Calculated properties

r²SCAN+rVV10 gives a neutral Te-site vacancy (site 2 of 2) in La4 S1 Te3 (No. 166) (32-atom cell, from the pure elements) a formation energy of 4.37 eV.

r²SCAN+D3(BJ)-ATM gives a Cu1 F6 Li1 Na1(11-20) slab (No. 149) (5.0 Å film) a magnetization M of 0.11 μB per atom.

vdW-DF2 gives a Fr1 Sc1 Se2(11-20) slab (No. 194) (10.0 Å film) a CBM depth below vacuum of 2.72 eV.

LDA gives a Co1 Mn1 Ni2 Pt2(001) slab (No. 10) (19.0 Å film) (remark: doubtful: it includes the strain energy of another functional's geometry) a surface energy σ of 1.84 J/m^2.

PET-OMat-S (machine-learned potential) gives S1 Se1 Sn2 (No. 26) (remark: doubtful: it includes the strain energy of another functional's geometry) an E_f of -0.44 eV atom⁻¹.

BEEF-vdW gives B4 Fe1 Mo3 (No. 6) a D(E) averaged from about 0.4 eV below to about 0.4 eV above EF of 0.623 states/eV per atom, an electron spin polarization in an energy window around EF of -7.83 % and a maximum local spin moment of 1.581 μ_B.

HISS gives a neutral Ga-site vacancy in Ag1 Au2 Ba1 Ga1 (No. 119) (25-atom cell) a D(E) averaged from about 0.4 eV below to about 0.4 eV above EF of 0.364 states/eV per atom.

PBEsol predicts that a (10-10) film of Pd6Sn2Si (about 12 Å thick (on the ordered crystal's own axes)) has a D(E) averaged from about 0.2 eV below to about 0.2 eV above EF of 0.316 states/eV per atom.